Relaxed structures from a DFT study of Mn substituting for Ru at the coincidence interface of RuAl(110) with Si-terminated 3C-SiC(111)

They can include metastable forms and reference structures, such as a clean host or a free molecule. Learned potentials proposed many of the starting structures, and made any amorphous part.

A periodic cell (Al78C80MnRu77Si80, net moment 3.5 μB), relaxed in r2SCAN with the first 66 atoms held:
316
Lattice="-8.9482 8.4365 0 -5.9655 -12.6547 0 -0.5415 -0.1772 22.9711" pbc="T T T"
Si -8.289 -10.577 20.204
Si -5.266 -9.76 20.234
Si -10.53 -8.459 20.198
Si -4.512 -6.818 20.2
Si -12.781 -6.377 20.186
Si -9.772 -5.571 20.23
Si -6.78 -4.674 20.187
Si -14.988 -4.277 20.176
Si -3.815 -3.89 20.176
Si -11.979 -3.455 20.225
Si -9.026 -2.583 20.207
Si -6.049 -1.75 20.206
Si -3.044 -0.958 20.249
Si -11.249 -0.465 20.199
Si -8.294 0.38 20.213
Si -5.274 1.254 20.211
Si -10.504 2.497 20.154
Si -7.533 3.328 20.23
Si -9.776 5.386 20.202
Si -7.515 -7.658 20.253
C -7.003 -9.369 20.807
C -9.242 -7.257 20.842
C -3.278 -5.556 20.793
C -11.516 -5.171 20.834
C -8.513 -4.281 20.769
C -5.529 -3.414 20.829
C -2.553 -2.675 20.818
C -10.742 -2.168 20.755
C -12.961 -0.067 20.777
C -10.011 0.809 20.804
C -7.011 1.589 20.839
C -9.258 3.713 20.79
C -6.299 4.602 20.774
C -8.579 6.693 20.828
C -6.235 -6.356 20.936
C -13.73 -3.068 20.883
C -7.768 -1.312 20.882
C -4.812 -0.457 20.858
C -1.851 0.372 20.894
C -4.04 2.533 20.858
Ru -6.372 -0.106 22.499
Ru -6.388 -4.475 22.636
Ru -15.377 -4.432 22.608
Ru -3.488 -0.151 22.619
Ru -9.481 -8.559 22.699
Ru -6.478 -8.618 22.744
Ru -3.326 -4.41 22.695
Ru -9.369 -4.341 22.678
Ru -9.439 -0.077 22.74
Al -11.008 1.851 22.734
Al -10.937 -6.439 22.801
Ru -12.351 -4.352 22.76
Al -4.968 -2.362 22.795
Al -2.024 -2.256 22.817
Al -10.909 -2.214 22.808
Al -7.884 -2.237 22.832
Al -7.847 1.945 22.787
Ru -6.439 4.141 22.818
Al -7.944 6.161 22.79
Al -7.885 -10.7 22.891
Al -7.975 -6.51 22.857
Al -4.991 -6.472 22.894
Al -13.923 -2.303 22.874
Ru -12.575 -0.149 22.872
Al -4.851 2.02 22.853
Ru -9.382 3.953 22.886
Al -7.364 -4.183 1.831
Al -4.383 -4.201 1.837
Ru -5.875 -2.084 1.835
Ru -8.895 2.178 1.824
Ru -8.882 6.324 1.836
Ru -5.9 -10.545 1.913
Al -10.312 -8.411 1.904
Al -7.412 -8.409 1.862
Ru -11.855 -6.303 1.897
Ru -8.892 -6.269 1.891
Ru -5.912 -6.301 1.933
Al -13.354 -4.202 1.901
Al -10.395 -4.171 1.911
Ru -11.865 -2.06 1.886
Ru -8.863 -2.087 1.86
Ru -2.928 -2.061 1.865
Al -10.324 0.019 1.905
Al -7.369 0.027 1.861
Al -4.415 0.02 1.853
Al -1.394 0.004 1.89
Ru -11.86 2.107 1.903
Ru -5.873 2.128 1.857
Ru -2.891 2.097 1.909
Al -4.462 -8.419 1.973
Al -7.357 4.248 1.977
Al -10.446 4.256 1.953
Ru -8.856 -8.424 3.989
Ru -5.893 -8.425 3.995
Al -10.358 -6.309 4.018
Al -7.391 -6.306 4.026
Al -4.393 -6.308 4.039
Ru -14.839 -4.207 3.995
Ru -11.862 -4.2 3.994
Ru -8.862 -4.189 3.972
Ru -5.88 -4.189 3.96
Ru -2.931 -4.195 4.003
Al -13.34 -2.089 4.03
Al -10.368 -2.08 3.994
Al -7.37 -2.077 3.982
Al -4.388 -2.078 4
Al -1.417 -2.089 4
Ru -11.848 0.032 4.015
Ru -8.867 0.037 3.976
Ru -5.884 0.024 3.961
Ru -2.9 0.02 3.996
Al -10.359 2.137 4.013
Al -7.401 2.133 3.986
Al -4.389 2.127 4.024
Ru -8.89 4.239 4.003
Ru -5.888 4.233 3.972
Al -7.398 6.343 3.997
Al -7.372 -10.537 4.053
Al -10.414 -8.417 6.009
Al -7.306 -8.427 6.037
Al -4.394 -8.406 6.113
Ru -11.872 -6.299 6.1
Ru -5.883 -6.306 6.146
Al -13.353 -4.194 6.096
Al -10.351 -4.205 6.056
Al -7.374 -4.202 6.056
Al -4.386 -4.199 6.108
Ru -11.843 -2.073 6.144
Ru -8.882 -2.083 6.087
Ru -5.871 -2.096 6.096
Ru -2.883 -2.09 6.147
Al -10.36 0.034 6.105
Al -7.382 0.024 6.072
Al -4.384 0.021 6.078
Al -1.407 0.026 6.117
Ru -8.881 2.148 6.146
Ru -5.906 2.125 6.098
Al -10.366 4.243 6.119
Al -7.38 4.238 6.077
Ru -8.875 6.34 6.145
Ru -5.86 -10.527 6.158
Ru -8.853 -6.37 6.168
Ru -11.841 2.148 6.153
Ru -2.896 2.177 6.209
Mn -8.851 -8.449 8.122
Ru -8.87 -4.205 8.137
Al -7.401 -2.094 8.126
Al -7.289 -10.613 8.234
Ru -5.937 -8.383 8.248
Al -10.383 -6.256 8.168
Ru -14.81 -4.261 8.24
Ru -11.83 -4.179 8.169
Ru -5.896 -4.216 8.189
Al -4.364 -2.125 8.239
Al -10.364 -2.047 8.237
Ru -5.872 -0.029 8.158
Ru -2.907 -0.035 8.247
Ru -11.867 0.089 8.248
Ru -8.866 0.051 8.199
Al -4.487 2.048 8.165
Al -7.357 2.133 8.244
Ru -8.835 4.266 8.242
Ru -5.834 4.251 8.164
Al -7.349 -6.271 8.283
Al -4.405 -6.294 8.293
Ru -2.879 -4.19 8.271
Al -13.305 -2.068 8.281
Al -1.398 -2.103 8.336
Al -10.343 2.152 8.322
Al -7.349 6.354 8.288
Al -10.396 -8.462 10.179
Al -7.484 -4.198 10.173
Al -4.483 -4.199 10.157
Al -13.213 -4.137 10.194
Al -10.287 -4.107 10.188
Al -7.284 0.043 10.197
Al -1.446 0.028 10.248
Al -10.376 0.076 10.236
Ru -2.888 2.145 10.229
Al -10.243 4.21 10.228
Al -7.324 4.264 10.205
Al -7.348 -8.508 10.258
Al -4.41 -8.445 10.278
Ru -8.978 -6.364 10.336
Ru -8.814 -2.06 10.298
Ru -5.961 -2.102 10.255
Al -4.427 -0.074 10.276
Ru -5.843 -10.562 10.367
Ru -11.764 -6.319 10.373
Ru -5.772 2.093 10.357
Ru -11.783 -2.06 10.456
Ru -8.769 2.082 10.534
Ru -11.951 2.207 10.633
Ru -6.043 -6.273 10.788
Ru -2.879 -2.287 10.849
Ru -8.791 6.521 10.778
Si -10.41 2.405 12.531
Si -8.348 -10.519 12.567
Si -5.381 -9.763 12.587
Si -4.517 -6.823 12.601
Si -12.753 -6.388 12.563
Si -9.767 -5.532 12.565
Si -15.022 -4.187 12.621
Si -3.862 -3.779 12.649
Si -12.011 -3.298 12.617
Si -9.057 -2.545 12.622
Si -6.083 -1.655 12.575
Si -11.329 -0.582 12.636
Si -5.379 1.326 12.632
Si -7.623 3.247 12.623
Si -10.609 -8.494 12.701
Si -7.619 -7.565 12.66
Si -6.793 -4.629 12.67
Si -3.135 -0.776 12.703
Si -8.349 0.481 12.658
Si -9.82 5.434 12.664
C -3.29 -5.506 13.134
C -6.299 -6.35 13.201
C -11.525 -5.066 13.193
C -2.598 -2.518 13.212
C -8.543 6.726 13.173
C -7.096 -9.271 13.271
C -9.342 -7.213 13.306
C -8.539 -4.252 13.269
C -5.566 -3.369 13.286
C -13.765 -2.984 13.307
C -7.807 -1.253 13.265
C -4.856 -0.388 13.291
C -13.054 -0.072 13.27
C -1.845 0.437 13.269
C -10.091 0.741 13.311
C -9.332 3.76 13.299
C -6.378 4.578 13.278
C -10.744 -2.173 13.404
C -7.081 1.648 13.396
C -4.089 2.51 13.35
Si -3.308 -5.538 15.104
Si -11.529 -5.094 15.123
Si -8.551 6.707 15.133
Si -7.076 -9.296 15.163
Si -9.307 -7.21 15.19
Si -6.296 -6.37 15.153
Si -8.545 -4.252 15.16
Si -5.569 -3.393 15.165
Si -13.772 -2.985 15.175
Si -2.605 -2.547 15.16
Si -10.771 -2.157 15.23
Si -7.807 -1.279 15.165
Si -4.838 -0.419 15.176
Si -13.034 -0.057 15.158
Si -1.843 0.414 15.165
Si -10.055 0.777 15.179
Si -7.066 1.657 15.227
Si -4.077 2.507 15.21
Si -9.313 3.753 15.169
Si -6.337 4.593 15.166
C -5.045 -5.106 15.735
C -11.052 4.186 15.749
C -6.56 -10.992 15.792
C -8.79 -8.888 15.832
C -5.81 -8.055 15.789
C -11.048 -6.785 15.778
C -8.032 -5.951 15.778
C -13.274 -4.693 15.76
C -10.276 -3.862 15.815
C -7.296 -2.985 15.788
C -4.322 -2.127 15.782
C -12.521 -1.737 15.812
C -1.34 -1.302 15.755
C -9.527 -0.89 15.83
C -6.557 -0.036 15.834
C -3.568 0.808 15.821
C -11.79 1.219 15.768
C -8.816 2.064 15.806
C -5.815 2.921 15.828
C -8.068 5.02 15.78
Si -6.552 -10.997 17.682
Si -8.783 -8.887 17.712
Si -5.797 -8.065 17.695
Si -11.036 -6.792 17.676
Si -8.029 -5.957 17.687
Si -5.048 -5.116 17.651
Si -13.265 -4.69 17.665
Si -10.274 -3.855 17.703
Si -7.292 -2.992 17.679
Si -4.316 -2.148 17.683
Si -12.51 -1.736 17.695
Si -1.336 -1.318 17.677
Si -9.525 -0.886 17.697
Si -6.55 -0.034 17.71
Si -3.564 0.805 17.705
Si -11.775 1.211 17.664
Si -8.792 2.059 17.686
Si -5.803 2.924 17.699
Si -11.039 4.171 17.659
Si -8.053 5.007 17.679
C -8.281 -10.593 18.324
C -5.291 -9.767 18.32
C -10.52 -8.471 18.305
C -7.515 -7.632 18.34
C -4.554 -6.797 18.3
C -12.781 -6.377 18.294
C -9.772 -5.551 18.32
C -6.774 -4.695 18.286
C -15.009 -4.263 18.289
C -3.819 -3.847 18.276
C -12.02 -3.442 18.312
C -9.012 -2.582 18.314
C -6.042 -1.732 18.32
C -3.068 -0.897 18.335
C -11.259 -0.47 18.292
C -8.281 0.371 18.324
C -5.29 1.232 18.328
C -10.53 2.477 18.272
C -7.539 3.312 18.314
C -9.786 5.425 18.289

A periodic cell (Al78C80MnRu77Si80, net moment 3.2 μB), relaxed in r2SCAN with the first 66 atoms held:
316
Lattice="-8.9482 8.4365 0 -5.9655 -12.6547 0 -0.5415 -0.1772 22.9711" pbc="T T T"
Si -8.289 -10.577 20.204
Si -5.266 -9.76 20.234
Si -10.53 -8.459 20.198
Si -4.512 -6.818 20.2
Si -12.781 -6.377 20.186
Si -9.772 -5.571 20.23
Si -6.78 -4.674 20.187
Si -14.988 -4.277 20.176
Si -3.815 -3.89 20.176
Si -11.979 -3.455 20.225
Si -9.026 -2.583 20.207
Si -6.049 -1.75 20.206
Si -3.044 -0.958 20.249
Si -11.249 -0.465 20.199
Si -8.294 0.38 20.213
Si -5.274 1.254 20.211
Si -10.504 2.497 20.154
Si -7.533 3.328 20.23
Si -9.776 5.386 20.202
Si -7.515 -7.658 20.253
C -7.003 -9.369 20.807
C -9.242 -7.257 20.842
C -3.278 -5.556 20.793
C -11.516 -5.171 20.834
C -8.513 -4.281 20.769
C -5.529 -3.414 20.829
C -2.553 -2.675 20.818
C -10.742 -2.168 20.755
C -12.961 -0.067 20.777
C -10.011 0.809 20.804
C -7.011 1.589 20.839
C -9.258 3.713 20.79
C -6.299 4.602 20.774
C -8.579 6.693 20.828
C -6.235 -6.356 20.936
C -13.73 -3.068 20.883
C -7.768 -1.312 20.882
C -4.812 -0.457 20.858
C -1.851 0.372 20.894
C -4.04 2.533 20.858
Ru -6.372 -0.106 22.499
Ru -6.388 -4.475 22.636
Ru -15.377 -4.432 22.608
Ru -3.488 -0.151 22.619
Ru -9.481 -8.559 22.699
Ru -6.478 -8.618 22.744
Ru -3.326 -4.41 22.695
Ru -9.369 -4.341 22.678
Ru -9.439 -0.077 22.74
Al -11.008 1.851 22.734
Al -10.937 -6.439 22.801
Ru -12.351 -4.352 22.76
Al -4.968 -2.362 22.795
Al -2.024 -2.256 22.817
Al -10.909 -2.214 22.808
Al -7.884 -2.237 22.832
Al -7.847 1.945 22.787
Ru -6.439 4.141 22.818
Al -7.944 6.161 22.79
Al -7.885 -10.7 22.891
Al -7.975 -6.51 22.857
Al -4.991 -6.472 22.894
Al -13.923 -2.303 22.874
Ru -12.575 -0.149 22.872
Al -4.851 2.02 22.853
Ru -9.382 3.953 22.886
Al -7.368 -4.171 1.83
Al -4.388 -4.192 1.837
Ru -5.879 -2.071 1.832
Al -4.422 0.034 1.848
Ru -8.899 2.197 1.818
Ru -8.884 6.337 1.831
Ru -5.902 -10.529 1.909
Al -10.319 -8.395 1.902
Al -7.412 -8.396 1.862
Ru -11.856 -6.287 1.893
Ru -8.895 -6.255 1.888
Ru -5.915 -6.289 1.93
Al -13.356 -4.188 1.9
Al -10.402 -4.155 1.91
Ru -8.869 -2.072 1.857
Ru -11.871 -2.043 1.889
Ru -2.933 -2.048 1.858
Al -10.331 0.034 1.904
Al -7.375 0.041 1.857
Al -1.395 0.016 1.884
Ru -11.864 2.118 1.903
Ru -5.879 2.144 1.853
Ru -2.894 2.114 1.905
Al -4.473 -8.404 1.986
Al -10.453 4.27 1.953
Al -7.351 4.266 1.987
Al -7.366 -10.511 4.03
Ru -8.862 -8.393 3.985
Ru -5.92 -8.394 4.021
Al -10.371 -6.275 4.004
Al -7.394 -6.27 4.014
Al -4.404 -6.283 4.037
Ru -14.841 -4.181 3.991
Ru -11.874 -4.167 3.999
Ru -8.874 -4.159 3.967
Ru -5.887 -4.161 3.96
Ru -2.941 -4.171 4.003
Al -13.354 -2.055 4.034
Al -7.389 -2.051 3.971
Al -4.398 -2.052 3.99
Al -1.422 -2.065 3.986
Al -10.376 -2.05 3.995
Ru -2.907 0.043 3.977
Ru -11.857 0.059 4.019
Ru -8.876 0.065 3.973
Ru -5.899 0.051 3.954
Al -10.367 2.164 4.012
Al -7.411 2.164 3.98
Al -4.405 2.152 4
Ru -8.899 4.267 4
Ru -5.877 4.263 3.991
Al -7.396 6.366 3.981
Al -10.371 -8.378 6.07
Al -7.373 -8.38 6.109
Al -4.41 -8.365 6.118
Ru -11.881 -6.257 6.096
Ru -8.869 -6.263 6.098
Ru -5.897 -6.263 6.145
Al -7.391 -4.152 6.052
Al -4.399 -4.157 6.112
Al -13.366 -4.145 6.104
Al -10.367 -4.15 6.061
Ru -5.901 -2.055 6.073
Ru -2.893 -2.054 6.117
Ru -11.857 -2.027 6.147
Ru -8.894 -2.037 6.093
Al -10.366 0.075 6.106
Al -7.397 0.067 6.073
Al -4.399 0.053 6.055
Al -1.412 0.055 6.099
Ru -8.894 2.188 6.142
Ru -5.915 2.168 6.084
Ru -2.905 2.157 6.099
Al -10.385 4.283 6.122
Al -7.395 4.274 6.064
Ru -8.869 6.38 6.116
Ru -5.885 -10.485 6.161
Ru -11.855 2.184 6.157
Ru -8.882 -4.147 8.143
Al -4.411 -2.065 8.133
Al -7.398 -2.032 8.135
Ru -5.87 0.063 8.138
Al -4.436 2.182 8.124
Al -7.396 -10.486 8.22
Ru -8.88 -8.372 8.153
Al -10.361 -6.256 8.151
Ru -14.848 -4.17 8.234
Ru -5.934 -4.191 8.188
Ru -11.843 -4.143 8.173
Al -10.372 -2.001 8.249
Al -1.381 -2.037 8.236
Ru -2.926 0.025 8.216
Ru -8.881 0.101 8.206
Al -7.365 2.183 8.239
Ru -8.859 4.305 8.226
Ru -5.926 4.315 8.153
Ru -5.886 -8.327 8.255
Al -7.416 -6.276 8.264
Al -4.405 -6.238 8.294
Ru -2.907 -4.112 8.314
Al -13.311 -2.017 8.279
Ru -11.87 0.143 8.257
Al -10.363 2.21 8.323
Al -7.399 6.424 8.268
Al -10.402 -8.353 10.107
Al -7.441 -8.44 10.18
Al -4.582 -4.197 10.188
Al -13.271 -4.077 10.185
Al -7.486 -4.14 10.192
Al -10.301 -4.035 10.197
Ru -5.889 -2.041 10.228
Al -10.396 0.134 10.245
Al -7.268 0.094 10.18
Al -1.464 0.139 10.238
Al -10.207 4.24 10.229
Al -7.35 4.315 10.207
Ru -5.869 -10.473 10.347
Al -4.408 -8.373 10.292
Ru -8.811 -1.999 10.313
Al -4.445 0.045 10.255
Ru -2.956 2.178 10.316
Ru -11.846 -6.242 10.354
Ru -9.047 -6.237 10.354
Ru -5.753 2.176 10.354
Mn -2.972 -2.132 10.494
Ru -11.803 -2.009 10.46
Ru -8.758 2.107 10.531
Ru -11.967 2.373 10.727
Ru -6.094 -6.294 10.846
Ru -8.913 6.526 10.756
Si -8.314 -10.567 12.604
Si -5.364 -9.788 12.586
Si -4.52 -6.853 12.639
Si -12.745 -6.41 12.56
Si -9.759 -5.533 12.571
Si -15.028 -4.226 12.63
Si -3.848 -3.835 12.649
Si -12.003 -3.315 12.614
Si -9.044 -2.559 12.628
Si -6.062 -1.688 12.563
Si -11.321 -0.607 12.638
Si -5.357 1.302 12.633
Si -10.393 2.395 12.556
Si -7.613 3.226 12.614
Si -10.578 -8.542 12.666
Si -7.597 -7.614 12.661
Si -6.799 -4.658 12.693
Si -3.109 -0.837 12.656
Si -8.333 0.451 12.655
Si -9.838 5.41 12.686
C -6.297 -6.38 13.213
C -3.283 -5.551 13.163
C -11.518 -5.084 13.191
C -8.539 6.691 13.167
C -7.076 -9.308 13.288
C -9.327 -7.238 13.277
C -8.535 -4.263 13.287
C -5.56 -3.405 13.289
C -13.762 -3.016 13.297
C -2.609 -2.571 13.267
C -7.788 -1.279 13.262
C -4.834 -0.42 13.277
C -13.044 -0.101 13.28
C -1.836 0.391 13.287
C -10.076 0.72 13.305
C -9.315 3.741 13.313
C -6.353 4.553 13.255
C -10.735 -2.193 13.406
C -7.065 1.625 13.386
C -4.069 2.48 13.358
Si -3.297 -5.562 15.121
Si -11.524 -5.11 15.121
Si -8.55 6.688 15.141
Si -7.064 -9.32 15.173
Si -9.299 -7.229 15.175
Si -6.292 -6.388 15.163
Si -8.54 -4.264 15.171
Si -5.559 -3.413 15.169
Si -13.767 -3.007 15.172
Si -2.602 -2.58 15.174
Si -10.764 -2.174 15.232
Si -7.794 -1.298 15.164
Si -4.824 -0.443 15.167
Si -13.025 -0.077 15.166
Si -1.837 0.384 15.174
Si -10.044 0.758 15.179
Si -7.054 1.636 15.222
Si -4.065 2.485 15.215
Si -9.303 3.733 15.18
Si -6.323 4.574 15.152
C -5.038 -5.127 15.741
C -6.552 -11.015 15.797
C -8.781 -8.903 15.83
C -5.802 -8.072 15.796
C -11.039 -6.802 15.768
C -8.028 -5.968 15.776
C -13.269 -4.711 15.76
C -10.273 -3.878 15.819
C -7.287 -3.002 15.793
C -4.32 -2.146 15.795
C -12.516 -1.758 15.812
C -1.334 -1.325 15.772
C -9.516 -0.908 15.828
C -6.544 -0.054 15.83
C -3.561 0.787 15.825
C -11.779 1.196 15.774
C -8.804 2.043 15.806
C -5.806 2.905 15.823
C -11.042 4.157 15.771
C -8.054 5.002 15.777
Si -6.547 -11.009 17.684
Si -8.779 -8.896 17.712
Si -5.792 -8.075 17.7
Si -11.031 -6.802 17.671
Si -8.027 -5.968 17.687
Si -5.043 -5.127 17.655
Si -13.262 -4.701 17.666
Si -10.271 -3.865 17.705
Si -7.287 -3.001 17.682
Si -4.314 -2.159 17.687
Si -12.506 -1.749 17.696
Si -1.331 -1.33 17.683
Si -9.519 -0.897 17.696
Si -6.543 -0.045 17.707
Si -3.56 0.792 17.706
Si -11.768 1.198 17.669
Si -8.785 2.046 17.686
Si -5.799 2.914 17.696
Si -11.033 4.155 17.667
Si -8.046 4.996 17.679
C -8.277 -10.602 18.324
C -5.287 -9.777 18.322
C -10.517 -8.479 18.303
C -7.511 -7.64 18.341
C -4.549 -6.807 18.302
C -12.775 -6.386 18.292
C -9.769 -5.56 18.32
C -6.771 -4.705 18.287
C -15.005 -4.273 18.293
C -3.815 -3.856 18.28
C -12.017 -3.452 18.313
C -9.009 -2.592 18.314
C -6.039 -1.74 18.324
C -3.065 -0.907 18.34
C -11.254 -0.483 18.292
C -8.275 0.361 18.324
C -5.286 1.223 18.328
C -10.524 2.463 18.277
C -7.534 3.302 18.314
C -9.78 5.414 18.293
